DFT results

The (11-20) surface plane of MgTi3O6 (R-3, No. 148) (film thickness 5.2 Å) was studied in DFT-HSE06, where its calculated smallest direct gap equals 1.613 eV. Within vdW-DF3-opt1, a neutral S-site vacancy (next to 4 Cd) in MgCd4S2Se3 (Cm, No. 8) (30-atom cell, μi = μi(pure element)) (remark: doubtful: it includes the strain energy of another functional's geometry) is found to have a formation energy of 3.03 eV. Within SOGGA11, Li substituting for Au (site 1 of 3) in Ca2MgAu4Ga3 (P-4m2) (1 in 16) is found to have a density of states within about 0.4 eV of the Fermi level of 0.471 states/eV per atom. Within DFT-HSE06, a sheet of TaS2 is found to have a work function of 5.11 eV. Within DFT-r2SCAN, a neutral P-site vacancy in Ba5Al5P (P-6m2, No. 187) (44-atom supercell) is found to have a mean outward shift of the defect site's first shell of neighbours of 0.259 Å and a largest shift of a host atom of 0.409 Å. Within HLE16, Mg2Cd3S4Se (Imm2) (remark: doubtful) is found to have a hole mass (harmonic mean over directions) of 1.201 m_e. The (010) surface plane of HfPdSi2 (Pmc2_1, No. 26) (film thickness 13.9 Å) was studied in DFT-PBEsol, where its surface energy equals 2.61 J/m². Within DFT-HSE06, the (101) surface of La4Sc (I4/mmm) (10.7 Å film) is found to have a calculated band gap of 0.00 eV. Within DFT-PBEsol, Fe on the Si site (site 2 of 4) in Sn4Si4C5Ge3 (P1, No. 1) (1 out of 8) is found to have a substitution energy of 0.70 eV. A neutral Pt vacancy (site 2 of 7) in Co3Pt13 (Amm2) (32-atom cell) was studied in PBEsol+DMFT, where its largest lasting moment of a d shell in the paramagnet equals 1.826 μB and its largest instantaneous moment of a d shell equals 2.008 μB. Within DFT-r2SCAN, Al on the Hg site (4-fold site) in Cs5Hg19 (I4/m, No. 87) (1 out of 19) is found to have a substitution energy of 0.97 eV. The (010) surface plane of HfZr4CN4 (Imm2, No. 44) (film thickness 4.6 Å) was studied in DFT-r2SCAN, where its work function equals 2.67 eV. O substituting for N in a sheet of HfNAt (1 in 8) was studied in DFT (LDA) (remark: doubtful), where its net spin moment of the cell equals 0.333 μB and its largest spin moment on one atom equals 0.033 μB. Within MACE-MPA-0 (machine-learned potential), Pb4Sn2S2Te3Se (Amm2, No. 38) (remark: doubtful: the cell and its end members may not have kept one structure) is found to have an energy of mixing from Pb2SnSSe2 and Pb2SnSTe2 in the I4/mmm structure of 8.272 meV/atom. Ga2Al3BSb4As2 (Cm, No. 8) was studied in B3LYP, where its calculated band gap equals 1.25 eV. Within SCAN+rVV10, a (100)-oriented slab of SrMgPd (ca. 8 Å thick, outermost palladium exchanged for gold) is found to have a work function of 3.75 eV.